Hf2GeSiO8 [I-4m2] / GGA-PBEsol / computed direct band gap: 4.822 eV